Crystal  Space group  Method  Remark  Result
tetragonal CeYCu2O2Te2  P4mm  HSE  -  theoretical bandgap 2.01 eV
cubic ScPdZnAl  F-43m  r²SCAN  -  per-atom electron population of the occupied Al(3p) states 2.9; centre of gravity of the occupied Al 3p states with respect to the Fermi energy -3.01 eV
AuAl5Te8  P-42m  r²SCAN+rVV10  -  per-atom electron population of the occupied Au(5d) states 9.8; mean energy of the filled gold 5d states measured from the valence band edge -3.60 eV; per-atom electron population of the occupied Al(3p) states 1.8; per-atom electron population of the occupied Te(5s) states 1.7; mean energy of the filled tellurium 5s states measured from the valence band edge -11.67 eV; per-atom electron population of the occupied Te(5p) states 4.4
trigonal Nd2ONBr  P3m1  r²SCAN shifted to the HSE06 gap  4f levels left out  threshold energy for direct absorption of 1 per micrometer 3.65 eV; theoretical absorption onset energy minus bandgap 0.29 eV; threshold energy for direct absorption of 10 per micrometer 4.17 eV; direct absorption coefficient at 589 nm 0.00 per μm; limiting efficiency of a 0.5-micrometre-thick solar cell based on the direct absorption spectrum 0.8 %
orthorhombic CuPtRhS4  Imma  r²SCAN  -  bulk modulus 116 GPa
orthorhombic La3PtSi2  Pnma  r²SCAN  -  theoretical bandgap 0.00 eV
orthorhombic CsAg2PSe4  I222  r²SCAN+rVV10  -  energy separation ΔE to the next valence band 0.85 eV
tetragonal WNi12Ge3  P4/mmm  r²SCAN  -  E_f -0.17 eV atom⁻¹
SmIr4B4  P42/n  r²SCAN  -  stiffness matrix element C11 328 GPa; stiffness matrix element C12 198 GPa; stiffness matrix element C13 195 GPa; stiffness matrix element C33 421 GPa; stiffness matrix element C44 86.6 GPa; stiffness matrix element C66 90.8 GPa
tetragonal Sc2RuSnC  P4/mmm  r²SCAN  -  average Bader volume of Sc 10.7 Å^3; average Bader volume of Ru 20.2 Å^3; average Bader volume of Sn 29.2 Å^3; average Bader volume of C 12.3 Å^3
tetragonal In8Sb  I4/mmm  r²SCAN  -  theoretical electronic band gap Eg with SOC included 0.00 eV
Hf3Zr5N2  Ibam  r²SCAN  metallic, and in good metals electrons carry most of the heat  bulk/shear modulus ratio 2.61; speed of sound (longitudinal) 4.65 km/s; transverse acoustic velocity 2.34 km/s; average speed of sound 2.63 km/s; Debye temperature 294 K; κL,min 0.74 W/(m K)
tetragonal LaSc4  I4/m  r²SCAN  -  magnetic moment 0.00 μB/atom
Zr3NiRhIrAl3  P-6  r²SCAN  -  imaginary dielectric function ε2 (interband only) at 0.5 eV 54; imaginary dielectric function ε2 (interband only) at 0.75 eV 24; imaginary dielectric function ε2 (interband only) at 1 eV 26; imaginary dielectric function ε2 (interband only) at 1.25 eV 36; imaginary dielectric function ε2 (interband only) at 1.5 eV 35; imaginary dielectric function ε2 (interband only) at 2 eV 25
cubic TiW3N4  Pm-3m  r²SCAN  -  main component Vzz of the EFG tensor at Ti 0.00 ×10²¹ V/m²; main component Vzz of the EFG tensor at W 7.33 ×10²¹ V/m²; asymmetry parameter η of the W EFG tensor 0.00
trigonal Tl3Y(BO3)2  P-3m1  r²SCAN shifted to the HSE06 gap  -  static index of refraction (electronic only) 2.17; high-frequency dielectric constant ε∞ 4.73; 589 nm refractive index 2.29; birefringence in the long-wavelength limit 0.178; 589 nm birefringence 0.224; Abbe number (νd) 13
monoclinic Ca6Bi3P  C2/m  r²SCAN+rVV10  -  ΔE_hull 111 meV per atom; cohesive energy Ec 3.48 eV atom⁻¹; mass per unit volume 4.30 g/cm^3; ΔEf with SOC -1.013 eV atom⁻¹
NbPdZn  Cmcm  r²SCAN  -  shortest Nb–Nb distance 2.66 Å; shortest Pd–Zn bond length 2.67 Å
tetragonal SrCaRuO4  I4mm  r²SCAN  -  atomic volume 13.2 Å³ per atom
BaGaPO  P3m1  r²SCAN  -  bulk modulus 66 GPa
tetragonal Ca5Ni3  I4/mcm  r²SCAN  -  shortest Ni–Ni distance 2.27 Å; shortest Ca–Ni bond length 2.97 Å
triclinic C12H16Cl2MnN2O3  P-1  r²SCAN+rVV10  -  ΔE_hull 185 meV per atom; cohesive energy Ec 4.66 eV atom⁻¹; mass per unit volume 1.62 g/cm^3
tetragonal BaPt2As  I-42d  r²SCAN+rVV10  -  bulk modulus 81 GPa
orthorhombic GaAsO3  Pcca  r²SCAN  -  E_f -1.55 eV atom⁻¹